Calculated properties

Within r²SCAN, B4 GaN with 2.08% cation deficiency and 2.08% nitrogen deficiency in the form of charge-compensating vacancies (stress-free, Ga47N47 cell) (remark: the same calculation in r2SCAN+rVV10 missed its lab check) is found to have an ε∞ perpendicular to c of 5.61 and an electronic contribution-only relative permittivity ε∞,33, 3 ∥ c of 5.65.
diffusion of subsurface N toward the Ir(111) surface (the most weakly bound atom of an adsorbed layer of 10.3 N atoms/nm² (6 per cell), with the others left on the surface, from its most stable site 2.15 to 4.3 Å deep to that up to 2.15 Å deep) was studied in RPBE + harmonic transition-state theory on rescaled rev-vdW-DF2 geometries and vibrations (remark: not checked against measurements), where its rate constant at 200 °C expressed as log₁₀(k/s⁻¹) equals 0.4, its rate constant at 300 °C expressed as log₁₀(k/s⁻¹) equals 2.7 and its rate constant at 400 °C expressed as log₁₀(k/s⁻¹) equals 4.3.